DFT results

We ran LDA on antipolar orthorhombic (Pbca) Hf0.5Zr0.5O2 with Ca on 6.25% of the cation sites and compensating vacancies on 3.12% of the O sites (clamped to the polar phase's (111) plane at +2% biaxial strain, in its own lowest orientation, one quasi-random Hf15Zr15Ca2O62 cell) (remark: not checked against measurements) and found that its shortest axis of the pseudocubic unit cell is 5.021 Å, its intermediate axis length of the pseudocubic unit cell is 5.090 Å and its largest pseudocubic lattice parameter is 5.246 Å. We ran LDA on antipolar orthorhombic (Pbca) Hf0.5Zr0.5O2 with Ga on 12.5% of the cation sites and compensating vacancies on 3.12% of the O sites (clamped to the polar phase's (111) plane at 0% biaxial strain, in its own lowest orientation, one quasi-random Hf14Zr14Ga4O62 cell) (remark: not checked against measurements) and found that its shortest axis of the pseudocubic unit cell is 4.957 Å, its intermediate axis length of the pseudocubic unit cell is 5.006 Å and its largest pseudocubic lattice parameter is 5.178 Å. We ran LDA on P21/c Hf₀.₂₅Zr₀.₇₅O₂ with 6.25% of the cations replaced by Ti (unstressed, disorder represented by a single Zr₂₃Hf₇Ti₂O₆₄ quasirandom cell) (remark: not checked against measurements) and found that its shortest axis of the pseudocubic unit cell is 5.057 Å, its intermediate axis length of the pseudocubic unit cell is 5.153 Å and its largest pseudocubic lattice parameter is 5.221 Å. When Ce-doped antipolar orthorhombic Pbca Hf₀.₅Zr₀.₅O₂ with 12.5% of the cation sites occupied by Ce (epitaxially strained to the (001) plane of the polar phase at -2% biaxial strain, in its own lowest-energy orientation, single Hf₁₄Zr₁₄Ce₄O₆₄ SQS) is calculated with PBEsol (remark: not checked against measurements), the shortest axis of the pseudocubic unit cell is 4.985 Å, the intermediate axis length of the pseudocubic unit cell is 5.171 Å and the largest pseudocubic lattice parameter is 5.281 Å. When Ge/Ce co-doped orthorhombic Pbcn Hf₀.₅Zr₀.₅O₂ with 3.12% Ge and 3.12% Ce on the cation sites (unstressed, disorder represented by a single Hf₁₅Zr₁₅GeCeO₆₄ quasirandom cell) is calculated with r2SCAN+rVV10 (remark: not checked against measurements), the shortest axis of the pseudocubic unit cell is 4.964 Å, the intermediate axis length of the pseudocubic unit cell is 5.191 Å and the largest pseudocubic lattice parameter is 5.658 Å. We ran r²SCAN on tetragonal (P42/nmc) Hf0.5Zr0.5O2 with C on 3.12% of the anion sites and compensating vacancies on 3.12% of the O sites (stress-free, one quasi-random Hf16Zr16C2O60 cell) (remark: not checked against measurements) and found that its shortest axis of the pseudocubic unit cell is 5.098 Å, its intermediate axis length of the pseudocubic unit cell is 5.100 Å and its largest pseudocubic lattice parameter is 5.165 Å. When La-substituted Pbca HfO₂ (antipolar orthorhombic), La/(all cations) = 12.5%, compensating O vacancy site fraction = 3.12% (epitaxially strained to the (001) plane of the polar phase at -2% biaxial strain, in its own lowest-energy orientation, single Hf₂₈La₄O₆₂ SQS) is calculated with r²SCAN (remark: not checked against measurements), the shortest axis of the pseudocubic unit cell is 5.005 Å, the intermediate axis length of the pseudocubic unit cell is 5.184 Å and the largest pseudocubic lattice parameter is 5.309 Å. We ran r2SCAN+rVV10 on tetragonal (P42/nmc) HfO2 with Sr on 6.25% of the cation sites and Ta on 12.5% of the cation sites (stress-free, one quasi-random Hf26Ta4Sr2O64 cell) (remark: not checked against measurements; the tetragonal cell is distorted, and is tetragonal only on average) and found that its shortest axis of the pseudocubic unit cell is 5.087 Å, its intermediate axis length of the pseudocubic unit cell is 5.112 Å and its largest pseudocubic lattice parameter is 5.134 Å. When antipolar orthorhombic Pbca Hf₀.₅Zr₀.₅O₂ with an uncompensated oxygen-vacancy concentration of 1.56% of O sites (epitaxially strained to the (001) plane of the polar phase at 0% biaxial strain, in its own lowest-energy orientation, single Hf₁₆Zr₁₆O₆₃ SQS) is calculated with PBEsol (remark: not checked against measurements), the shortest axis of the pseudocubic unit cell is 5.008 Å, the intermediate axis length of the pseudocubic unit cell is 5.034 Å and the largest pseudocubic lattice parameter is 5.241 Å. We ran PBEsol on vacancy-compensated La-doped Pca2₁ HfO₂, La on 6.25% of cation sites and vacancies on 1.56% of O sites (epitaxially strained to the (001) plane of the polar phase at -2% biaxial strain, in its own lowest-energy orientation, single Hf₃₀La₂O₆₃ SQS) (remark: not checked against measurements) and found that its shortest axis of the pseudocubic unit cell is 4.943 Å, its intermediate axis length of the pseudocubic unit cell is 5.154 Å and its largest pseudocubic lattice parameter is 5.280 Å. We ran r2SCAN+rVV10 on t-Hf₀.₅Zr₀.₅O₂ (P42/nmc) with 3.12% N on the anion sites and 1.56% compensating O vacancies (per O site) (epitaxially strained to the (111) plane of the polar phase at -2% biaxial strain, in its own lowest-energy orientation, single Hf₁₆Zr₁₆O₆₁N₂ SQS) (remark: not checked against measurements) and found that its shortest axis of the pseudocubic unit cell is 5.068 Å, its intermediate axis length of the pseudocubic unit cell is 5.079 Å and its largest pseudocubic lattice parameter is 5.149 Å. When P42/nmc tetragonal Hf₀.₅Zr₀.₅O₂ containing 9.38% aluminum and 9.38% vanadium on the metal sites (unstressed, disorder represented by a single Hf₁₃Zr₁₃Al₃V₃O₆₄ quasirandom cell) is calculated with HSE06 (remark: not checked against measurements; the tetragonal cell is distorted, and is tetragonal only on average), the shortest axis of the pseudocubic unit cell is 5.018 Å, the intermediate axis length of the pseudocubic unit cell is 5.046 Å and the largest pseudocubic lattice parameter is 5.280 Å.